1. the gas-phase reaction CoCp(CO)(SMe2) → CoCp(CO) + Me2S: PBE0-D3(BJ) (remark: this method missed its lab check; a ground state's spin is unsure) bond strength as the dissociation enthalpy at T = 298 K 65.2 kJ/mol, ΔS(298 K, 1 bar) for the reaction 191 J/(mol K)